Computed values

Within rev-vdW-DF2, Ir(211) with adsorbed CH2CHCH2 is found to have a Bader charge on the adsorbate (net) of -0.07 e, a ΔWF on adsorption, 1.09 nm² per adsorbate of -0.67 eV and a top harmonic vibrational frequency of the adsorbed species of 3080 cm⁻¹.
Within r2SCAN+rVV10, CoCp(CO)2 adsorbed on Mo(110), with half a layer of O in threefold hollows (2×1) (coverage 0.89 per nm², intact) is found to have a Bader charge on the adsorbate (net, positive for electron loss) of -1.32 e and a work function change upon adsorption of -0.84 eV.